Computed values

4H-SiC (space group P6₃mc) in which Ti replaces 2.78% of the C atoms (1.3×10²¹ cm⁻³) (periodic array of neutral dopants, site beside 4 Si (quasi-cubic), at the undoped r2SCAN lattice, site symmetry m, no spin-orbit coupling) was studied in DFT-r2SCAN (remark: not checked against measurements), where its VBM shift upon doping, with host-core alignment equals -0.148 eV, its unfolded weight at the valence band edge E_v equals 82 % and its Ti character at the top of the valence band equals 2.0 %.
Within DFT-r2SCAN, a Ga atom (bonded to 5 O at 1.88 to 2.00 Å) (the lower in coupling of 2 such) in amorphous Ga2O3 (defect-free, quenched sample 5) (remark: such values missed their lab check; a learned potential made the glass) is found to have a gallium-71 quadrupolar coupling C_Q of 19.6 MHz and an electric field gradient asymmetry parameter of 0.41.
Within ωB97X-D3(BJ), the precursor complex in the gas-phase ligand metathesis of MoO(CH₃)₂Cl₂ with Al(CH₃)₃ giving MoO(CH₃)₃Cl and Al(CH₃)₂Cl (singlet) is found to have a Mo-Cl bond length (bond that breaks during the reaction) of 2.33 angstrom, a MBO of the Mo–Cl bond that breaks in the reaction of 0.89, an Al-C bond length (bond that breaks during the reaction) of 1.97 angstrom, a MBO of the Al–C bond that breaks in the reaction of 1.01, a separation of the molybdenum and carbon atoms between which the reaction forms a bond of 3.65 angstrom and a Mo–C Mayer BO (bond made in the reaction) of 0.03.
A pair made of an Y dopant on a Hf site and an Y dopant on a Hf site (Y(Hf)–Y(Hf)) in hafnium silicate (HfSiO₄) (space group I4₁/amd) (in its lowest form at each charge) was studied in DD-r2SCAN (remark: the pair may not be bound; not checked against measurements), where its algebraically smallest eigenvalue of P_ij, the elastic dipole tensor, in the -2 charge state with E_F at the valence-band edge (positive if the crystal expands) equals 27.8 eV, its elastic dipole P_mid (intermediate eigenvalue, positive for outward expansion of the crystal), charge -2, E_F = VBM equals 28.3 eV and its P_max(q = -2, E_F = E_VBM), largest eigenvalue of the elastic dipole tensor (positive = expansion) equals 30.8 eV.
Within HSE06 ΔSCF on r2SCAN geometries, F on O's site next to Mg on Ti's site in tetragonal SrTiO3 (space group I4/mcm) (charge -1, on the O site with 2 Ti at 1.96 Å and 4 Sr at 2.76 Å, atom: Mg with 5 O at 1.99 to 2.02 Å and 1 F at 2.00 Å, part of the defect) (remark: such values missed their lab check, which had only other elements; the frozen core may make Mg's shifts 10 to 20% too large) is found to have a Mg 2p XPS chemical shift vs. Mg on the Ti site (q = -2) of 0.26 eV.
the reaction Rh(C2H4)2(Cp)* + O* → Rh(cyclo[CCHCHCHCH])(C2H4)2* + OH* on Rh(100) was studied in RPBE//rev-vdW-DF2 (remark: an adsorbate's ring lies on the surface, and has nearly left its metal), where its ΔE‡ from the separately adsorbed reactants equals 1.12 eV.
Within RPBE on rescaled r2SCAN geometries, I at a vacancy trap on the Pt sublattice of platinum dialuminide (PtAl₂) (space group Fm3̄m) (remark: not checked against measurements; the lowest interstitial has a host atom off its site, which may take a high barrier to reach; in the undisturbed crystal it would dissolve less, bind to vacancies much more strongly and perhaps move faster) is found to have a log₁₀(N_vac/N_host) for a trapped I fraction of 0.5 at T = 100 °C of -33.4, a log₁₀(N_vac/N_host) for a trapped I fraction of 0.5 at T = 400 °C of -18.4 and a log₁₀(N_vac/N_host) for a trapped I fraction of 0.5 at T = 800 °C of -11.4.
An O atom (bonded to 1 In, 2 Ga and 1 Zn; 3.65 Å from the defect) at interstitial H (charge +1; as a hydroxyl; nearest metals Ga at 2.5 Å, Ga at 2.5 Å, Zn at 2.9 Å, In at 3.0 Å and In at 3.9 Å) in a-In–Ga–Zn–O with cation ratio In:Ga:Zn = 1:2:1 was studied in DFT-r2SCAN (remark: not checked against measurements; a learned potential made the glass; without the cell's charged background, about 0.2 eV higher per unit of positive charge; with the core hole its sign may differ), where its O 1s binding energy shift without final-state effects, relative to the O average in the defect-free film equals 0.08 eV and its initial-state ΔBE(O 1s) vs. the same atom without the defect equals 0.18 eV.
Within r2SCAN+rVV10, a lone Mn ad-atom on Ag(110) (remark: this method missed its lab check on barriers) is found to have a lowest-barrier direction's hop activation energy of 0.175 eV, an E_d (hopping, second easiest direction) of 0.960 eV and a barrier for replacement of a surface-layer atom by the adatom (exchange process) of 0.180 eV.
Within DFT-r2SCAN, Ca on Al's site next to a vacancy of O in α-Al2O3 (space group R-3c) (in its lowest form at each charge) (remark: the supercell may bias an open shell's anisotropy; not checked against measurements) is found to have a rate of change of formation energy with (001) in-plane biaxial tensile strain at charge 0 of -279 meV/%, a dE_f/dε for uniaxial stress ∥ [100] (ε > 0 in tension, q = 0, min. over orientations) of -117 meV/% and a dE_f/dε for uniaxial stress ∥ [100] (ε > 0 in tension, q = 0, max. over orientations) of -72 meV/%.
iridium interstitial in amorphous Y₂Si₂O₇ (charge +1, mean over cells) was studied in r2SCAN+rVV10 on r2SCAN geometries (remark: not checked against measurements; a learned potential made the glass; a lower path may be missing), where its energy barrier to migrate 10 Å from the most stable site equals 3.14 eV.
a Se vacancy with added 2 H near the interface of amorphous Al2O3 on monolayer WSe2 (1.6 Å into the monolayer WSe2 from interface 1) was studied in r2SCAN+rVV10 (remark: one site in one model; this method missed its lab check), where its O–H interatomic distance, q = +1 equals 0.998 angstrom, its harmonic O-H stretching-mode wavenumber (q = +1) equals 3084 cm-1, its anharmonic O–H stretching frequency, charge state +1 equals 2717 cm-1, its harmonic O–deuterium stretch wavenumber, q = +1 equals 2245 cm-1 and its anharmonic stretch wavenumber of the O-D bond, charge +1 equals 2055 cm-1.
Within r2SCAN molecular dynamics, one impact of a neutral 25 eV C atom on bare Si(100), with buckled dimers (p(2×2)) (incident along the normal, on a line that passes 1.79 Å from Si at the top and 0.84 Å from Si 1.4 Å below the top, slab at 0 K, depths below the host's highest atom, negative above it) (remark: one trajectory, not a mean) is found to have a distance between the projectile and the closest atom at time 0.4 fs of 3.50 angstrom, a distance between the projectile and the closest atom at time 3.6 fs of 2.97 angstrom, a distance between the projectile and the closest atom at time 6.6 fs of 2.49 angstrom, a distance between the projectile and the closest atom at time 9.7 fs of 2.07 angstrom, a distance between the projectile and the closest atom at time 12.6 fs of 1.78 angstrom and a distance between the projectile and the closest atom at time 15.6 fs of 1.53 angstrom.
Within rev-vdW-DF2, N adsorbed on Mo(111) (the most weakly bound atom of an adsorbed layer of 9.7 N atoms/nm² (5 per cell), with the others left on the surface, most stable site) (remark: the layer reconstructs the surface, and other reconstructions may be lower) is found to have a maximum displacement d_max of any host atom in response to all N in the supercell of 1.41 angstrom and an energy cost of the host-lattice distortion caused by all N atoms in the cell together of 4.91 eV.
A pair made of a B dopant on a Si site and a B dopant on a C site (B(Si)–B(C)) in 4H-silicon carbide (4H polytype, charge 0, on the C site with 4 Si at 1.89 Å and the Si site with 4 C at 1.89 to 1.90 Å, atom: B with 3 C at 1.64 to 1.65 Å, part of the defect) was studied in PBEsol ΔSCF on r2SCAN geometries (remark: such values missed their lab check, which had only other elements), where its B 1s XPS chemical shift vs. B on the Si site (q = -1) equals 0.74 eV.
Within optB88-vdW//rev-vdW-DF2, the reaction Cu(P(CH3)3)(acac)* → Cu(acac)* + P(CH3)3* on Al/Cu-terminated θ-CuAl2(101) (acac: acetylacetonate) (remark: this method puts whole depositions too far uphill) is found to have a reaction energy E_rxn, non-interacting separate adsorbates of -0.53 eV.
The recoil ejection of TiO4 from the surface of clean TiN(100) surface after addition of 8.4 O/nm² (kick along the outward normal to the group TiO4 as a whole with ligands that it shared with its neighbours, which has 1 Ti-N and 4 O-Ti bonds to the surface and whose Ti lies 0.25 Å below the highest atom, 0.71 nm² cell at 0 K, one trajectory after a recoil of 29.64 eV) was studied in r2SCAN molecular dynamics, where its largest displacement of any substrate atom when the TiO₄ fragment breaks free of the surface equals 0.75 angstrom.
An O atom (bonded to 3 Ga; to 4 Ga without the defect; 3.79 Å from the defect) at an O vacancy holding one H (charge +1; as H on metal; the missing O was bonded to 3 Ga; nearest metals Ga at 1.8 Å, Ga at 2.0 Å, Ga at 2.1 Å, Ga at 3.1 Å and Ga at 3.6 Å) in a-InGaO (In:Ga = 1:5) was studied in DFT-r2SCAN (remark: not checked against measurements; a learned potential made the glass; without the cell's charged background, about 0.2 eV higher per unit of positive charge; with the core hole its sign may differ), where its O 1s binding energy shift without final-state effects, relative to the O average in the defect-free film equals 0.35 eV and its initial-state ΔBE(O 1s) vs. the same atom without the defect equals 0.03 eV.
the reaction Hf(cyclo[CCHCHCHCH])CpCl* → HfCpCl* + cyclo[CCHCHCHCH]* on Hf/N-terminated HfN(100) was studied in harmonic transition-state theory on rev-vdW-DF2 (remark: this method missed its lab check on barriers), where its log10(k_f/s⁻¹) at 200 °C equals -1.1, its log10(k_f/s⁻¹) at 300 °C equals 1.3, its log10(k_f/s⁻¹) at 400 °C equals 2.9 and its log₁₀(k_−1/s⁻¹), reverse step, per site with θ = 1 for each reacting adsorbate, T = 300 °C equals 8.0.
Within r2SCAN + T-matrix and Boltzmann transport, the Fe interstitial (Feᵢ) in 2H-aluminum nitride (charge +3, 1 unpaired electron, no free-carrier scattering, 1e20 defects/cm³, averaged over directions) (remark: this method missed its lab check on dopants that give free carriers; the defect's scattering is probably a little low; leaves out scattering by the defect's spin or reorientation) is found to have a lattice thermal conductivity κ_L at 300 K for a boundary mean free path of 20 nm of 25.5 W m-1 K-1, a lattice thermal conductivity κ_L at 300 K for a boundary mean free path of 100 nm of 50.5 W m-1 K-1 and a lattice thermal conductivity κ_L at 300 K for a boundary mean free path of 1000 nm of 90.0 W m-1 K-1.
the reaction WBr5(g) + 15/17 (CH3)3CNH2(g) → W(s) + 20/17 CH3CCH(g) + 0.4412 N2(g) + 5 HBr(g) was studied in r2SCAN+rVV10//rev-vdW-DF2 (remark: this method missed its lab check, putting depositions too far uphill), where its electronic contribution to the reaction energy equals 5.53 eV, its thermodynamic driving force as ΔG of reaction at 200 °C, each gas at 1 bar equals 1.59 eV, its thermodynamic driving force as ΔG of reaction at 300 °C, each gas at 1 bar equals 0.92 eV and its thermodynamic driving force as ΔG of reaction at 400 °C, each gas at 1 bar equals 0.25 eV.
The band of the antisymmetric deformation of CH3 bonded to Ga (2 modes per cell) at the reacting site after the step AlMe2* → AlMe* + Me* (earlier: AlMe3 monomer dissociates at its bond to Me) on bare a-InGaZnO₄ (amorphous InGaZnO₄) surface (1.2 nm² cell) was studied in DFT-PBEsol (remark: not checked against measurements; one small patch, and a learned potential made the glass; the product may have lower forms; rough, from few k-points), where its per-cell infrared absorption intensity summed over x and y in the surface plane equals 1.6 km/mol.
a regular Si atom (as a self-trapping site) near the interface of HfO2/nitrided SiO2 on Si(001) (1.2 Å into the amorphous SiO2 from interface 2, the first interface of SiO2 with HfO2, at a site bonded to 4 O, Fermi level at the VBM of Si) was studied in HISS (remark: one site in one model; not checked against measurements), where its formation energy relative to the as-built neutral site at charge 0 equals 0.00 eV.
A Pb dopant on a Zr site (Pb(Zr)) in monoclinic zirconia (space group P2₁/c) (net spin 1 μB at charge +1 and 0 μB at charge 0) was studied in DD-r2SCAN (remark: the host also self-traps holes; such values missed their lab check), where its vertical optical ionization energy, hole to the valence band, initial charge state +1 equals 2.14 eV.
A Pt dopant on a Ga site (Pt(Ga)) in wurtzite gallium nitride (space group P6₃mc) (charge -1, spin 1, about C3v symmetry) was studied in DFT-HSE06, where its net unpaired spin on all gallium atoms combined equals 0.09 electrons, its net unpaired spin on all nitrogen atoms combined equals 0.74 electrons and its net unpaired spin on all platinum atoms combined equals 1.17 electrons.
Within HSE06 on r2SCAN+rVV10 geometries, polar orthorhombic (Pca21) ZrO2 with Ca on 6.25% of the cation sites and W on 6.25% of the cation sites (stress-free, one quasi-random Zr28Ca2W2O64 cell, uniform polarization reversal through the tetragonal structure) (remark: not checked against measurements) is found to have a polarization switching barrier of 17.0 meV per formula unit.
diamond-structure Ge (Fd-3m) in which Mg replaces 0.781% of the atoms (N_Mg = 3.4×10²⁰ cm⁻³) (periodic array of neutral dopants, at the undoped r2SCAN lattice, no spin-orbit coupling, conduction band edge taken at L) was studied in TASK on r2SCAN geometries (remark: not checked against measurements), where its VBM shift upon doping, with host-core alignment equals 0.150 eV, its unfolded weight at the valence band edge E_v equals 83 %, its Mg character at the top of the valence band equals 1.0 %, its host-core-aligned shift of the conduction band minimum (CBM) with doping equals 0.040 eV, its remaining spectral weight at the bottom of the conduction band equals 95 % and its Mg-projected weight of the conduction-band edge equals 0.0 %.
H interstitial near the interface of SiO₂ on both c-plane faces of 4H-SiC (model no. 3) (1.4 Å into the amorphous SiO2 from interface 1, the Si face, (0001), of 4H-SiC against SiO2, bonded to 1 C at charge +1, bonded to 1 C at charge -1) was studied in DFT-HSE06 (remark: one site in one model; its rebonding leaves an atom further out short of a bond; this method missed its lab check), where its vertical charge transition level (charge 0 to +1) above the valence-band maximum of 4H-SiC equals 0.85 eV, its E(q = +1, geometry of q = 0) − E(q = +1, relaxed geometry) equals 0.89 eV and its mass-weighted atomic displacement on charge capture or emission, ΔQ (+1/0) equals 1.9 amu^½ Å.
A pair made of an O vacancy and an Al dopant on an Y site (V(O)–Al(Y)) in cubic yttrium oxide (in its lowest form at each charge) was studied in DFT-HSE06 (remark: its two charges lie on unlike sites or axes; not checked against measurements), where its (+/0) CTL above the VBM equals 4.47 eV, its pressure coefficient of ε(+1/0) − E_V equals 37 meV/GPa and its pressure coefficient of the (+1/0) transition level relative to the conduction band, as depth below the CBM equals -8 meV/GPa.
Within DFT-r2SCAN, an O atom (neighbours Zn at 1.92 Å (which has 4 O), Zn at 1.93 Å (4 O), In at 2.08 Å (6 O)) in a-InZnO (In:Zn = 1:2) (defect-free, quenched sample 4) (remark: not checked against measurements; a learned potential made the glass) is found to have an O 1s binding energy shift without final-state effects, relative to the O average in the defect-free film of -0.52 eV.
O vacancy with 2 added H atoms near the amorphous La₂O₃/amorphous HfO₂ interface (0.5 Å into the amorphous HfO2 from interface 1) was studied in TASK (remark: one site in one model; the glass itself may hold the carrier; the same calculation in HSE06 missed its lab check), where its Fermi level above the amorphous La₂O₃ VBM at which charge states 0 and -2 have equal formation energy equals 3.87 eV.
Within DD-PBE0, chlorine substituting for oxygen in amorphous indium zinc oxide with In:Zn = 1:3 (at an O site originally bonded to In at 2.08 Å, In at 2.11 Å, Zn at 2.15 Å, In at 2.35 Å, Fermi level at the conduction band minimum, against ½Cl2 and ½O2) (remark: a learned potential made the glass; not checked against measurements; one site in one model; includes a lasting rearrangement of the glass) is found to have a formation energy of the defect in the +1 charge state of 1.63 eV.